Calculated properties

Crystal & Space group & System & experiment & Functional & Remark & Result \\
\hline
Sn(CO$_3$)$_2$ & No. 205 & - & - & DD-r2SCANH with spin-orbit coupling & - & calculated band gap 8.22 eV \\
chalcopyrite CuGaSe$_2$ & - & - & - & HSE06 & - & magnetic moment 0.00 μB/atom \\
Ag$_8$In$_3$ & No. 12 & - & - & r2SCAN & - & formation energy -0.05 eV/atom \\
AuCu3-type PrSn$_3$ & - & - & formation enthalpy = -55.94 kcal/mol (AuCu3 type, 298 K, DTA) & r2SCAN+rVV10 & - & formation energy -0.54 eV/atom \\
Bi2O2Se & I4/mmm & F on O's site & - & a hydrogen-like model (on r2SCAN's band mass) & a hydrogen-like estimate & defect's donor level by HSE06, below the conduction-band bottom 0.00 eV; defect's deepest level by HSE06, from the nearer band edge 0.00 eV \\
Hf$_3$TaGa$_2$ & No. 42 & (111) slab & - & the study of a molecule's splitting in DFT (r2SCAN, on a path from the gas that only a learned potential relaxed) & on the second side of (111) & barrier to splitting gaseous H2 in r2SCAN 0 eV \\
ScNi$_6$Ge$_4$ & No. 166 & - & - & r2SCAN & the magnetic order is undecided & largest atomic moment 0.19 μB; magnetisation 0.11 T; size of the spin polarisation at Fermi level 10 %; lead of parallel spins over the best other order 1 meV per magnetic atom \\
Ag$_{16}$Al$_{15}$AsTe$_8$Se$_{24}$ & No. 1 & - & - & r2SCAN & - & density 5.07 g/cm³; energy above competing phases 33 meV/atom; cohesive energy 3.44 eV/atom \\